compound & symmetry & case & functional & remark & result \\
\hline
neutral complex [Mn(HPO$_{4}$)(H$_{2}$O)$_{5}$] in water & - & octahedral, sextet, ligand bound by 1 phosphoryl O, protonated at phosphoryl O; ligand, in any protonation state: phosphate & ωB97M-V/SMD//B3LYP-D4 with 12 explicit outer waters & - & total intrinsic atomic orbital (IAO) charge on the outer waters 0.15 e \\
gaseous EtC≡CEt & - & name: 3-hexyne & B2GP-PLYP-D3(BJ)//ωB97X-D3(BJ) & - & vertical ionization potential 9.41 eV; adiabatic ionization energy 9.11 eV \\
tetragonal SrNi$_{2}$Ge$_{2}$ & I4/mmm, #139 & structure optimized with r2SCAN & r²SCAN + Boltzmann transport with a constant relaxation time & this method missed its lab check on Hall coefficients for a constant mean free path & ordinary Hall coefficient for B ∥ a and ω$_{cτ}$ ≪ 1 at 295 K (R$_{H}$ < 0 for electrons) 1.81 ×10⁻¹⁰ m³/C; normal Hall coefficient at 295 K in a weak magnetic field parallel to c (negative for n-type conduction) 0.308 ×10⁻¹⁰ m³/C; direction-averaged ordinary low-field Hall coefficient R$_{H}$ at 295 K (negative for electrons) 1.31 ×10⁻¹⁰ m³/C \\
Si(SiH$_{3}$)$_{2}$(OH)-SiH$_{3}$ + HO$_{2}$⁻ reaction in water (Si–Si bond oxidation, silicon cluster model) & - & 1 further explicit water, etchant at 1 mol/L, multistep oxidation & PBE0-D3(BJ)/SMD//B3LYP-D4 & this method missed its lab check; with so few waters the separated reactants lie too high, so the etchant seems too reactive & overall free-energy barrier ΔG‡ (25 °C, largest climb from the reactants or any earlier minimum) 33.8 kJ/mol; log₁₀(k$_{TST}$/s⁻¹) per bond (25 °C, [etchant] = 1 M) 6.9 \\
the gas-phase reaction AlH2(iPr-amd) → AlH2(CH3CH(CH3)NC(CH3)NCHCH3) + CH3 & - & iPr-amd: N,N'-diisopropylacetamidinate & a collision-limit estimate on ωB97M-V//PBE0-D3(BJ) with Lindemann falloff & not checked against measurements; a structure keeps a stray imaginary mode & common logarithm of an upper bound to k in s⁻¹ at 300 °C, N$_{2}$ bath gas at 100 Pa -10.1 \\
wet-etch step in which NH$_{3}$ in water breaks the Si-Ge bond of the SiGe cluster model Si(GeH$_{3}$)(OH)$_{2}$-GeH$_{3}$ & - & extra explicit waters: 3, etchant: 1 M, mechanism: associative & ωB97M-V/SMD//B3LYP-D4 & this method missed its lab check; ωB97M-V's barriers for Ge and SiGe are far above those from measured etch rates & overall free-energy barrier ΔG‡ (25 °C, largest climb from the reactants or any earlier minimum) 74.4 kJ/mol; log₁₀(k$_{TST}$/s⁻¹) per bond (25 °C, [etchant] = 1 M) -0.2; per-bond log_10(k$_{TST}$/L mol⁻¹ s⁻¹) at 25 °C in the dilute limit -0.2 \\
gaseous InCl2(OtBu) & - & name: (tert-butoxo)dichloroindium & PBE0-D3(BJ)//ωB97X-D3(BJ) & not checked against measurements; the ion is at best metastable & adiabatic ionization energy 9.01 eV \\
the reaction Ru(EtCp)(dmpd)* → Ru(cyclo[C(CHCH3)CHCHCHCH])(dmpd)* + H* on Ru(0001) precovered with 1.3 (EtCp) per nm² & - & 1.59 nm² cell, dmpd: 2,4-dimethylpentadienyl & harmonic transition-state theory on optB88-vdW//rev-vdW-DF2 & the same calculation in rev-vdW-DF2 missed its lab check on clean surfaces' barriers; may be too fast, as any rise to the separated fragments isn't counted & log10 of the forward rate coefficient in s⁻¹ at 200 °C 8.4; log10 of the forward rate coefficient in s⁻¹ at 300 °C 9.2; log10 of the forward rate coefficient in s⁻¹ at 400 °C 9.8 \\
TaCp(CO)4 adsorbed on Si-terminated TaSi2(10-12) & - & - & optB88-vdW//rev-vdW-DF2 & the same calculation in rev-vdW-DF2 missed its lab check on binding energies; the surface itself rearranges & Gibbs adsorption energy within the harmonic approximation at 200 °C and 10 Pa 0.35 eV; Gibbs adsorption energy within the harmonic approximation at 300 °C and 10 Pa 0.67 eV; Gibbs adsorption energy within the harmonic approximation at 400 °C and 10 Pa 0.99 eV \\
bare W(110) slab & - & HfI4 adsorbed on a full inhibitor layer of bis(dimethylamino)dimethylsilane (bound by SiMe2(NMe2)2 → SiC4H12N* + C2H6N*; 1.3 per nm²), less one molecule per cell,, in-plane cell area 1.48 nm² & optB88-vdW//r²SCAN+rVV10 & not checked against measurements & adsorption energy of the intact molecule, negative when bound -3.80 eV \\
elementary step CCO* + * → C2* + O* on Mo(110) & - & - & RPBE//rev-vdW-DF2 & not checked against measurements & energy of reaction with all species adsorbed separately -1.98 eV \\
an isolated pair of neutral Se and Ta atoms & - & lowest electronic state found, positive if the Ta end is positive & scalar-relativistic r²SCAN & - & net electric dipole at a pair distance of 1.4 Å 0.14 D; net electric dipole at a pair distance of 1.5 Å 0.82 D; net electric dipole at a pair distance of 1.6 Å 1.31 D; net electric dipole at a pair distance of 1.8 Å 2.01 D; net electric dipole at a pair distance of 2 Å 2.68 D \\
the gas-phase reaction GeCl2(NH3) → GeCl2 + NH3 & - & - & r²SCAN-D4//PBE0-D3(BJ) & not checked against measurements & BDE at 298 K 88.7 kJ/mol \\
one H2 molecule on free-standing pristine monolayer 1T-PtSe2 & - & - & r²SCAN+rVV10 & r2SCAN+rVV10 missed its lab check on the few such cases measured & E$_{ads}$ (physisorption, negative = bound) -0.027 eV \\
Y-substituted wurtzite AlN (50% cation-site substitution) & - & fully relaxed, one Al$_{24}$Y$_{24}$N$_{48}$ SQS, uniform switching through the layered hexagonal (P6_3/mmc) structure & r²SCAN & - & spontaneous polarisation along c, taken as half the switched charge 84.5 μC/cm2 \\
gas-phase dissociative ionization e⁻ + Zn(SMe)2 → Zn(SMe)⁺ + SMe + 2 e⁻ & - & - & ωB97M-V//ωB97X-D3(BJ) & not checked against measurements & thermochemical reaction threshold ΔE(0 K) 11.05 eV \\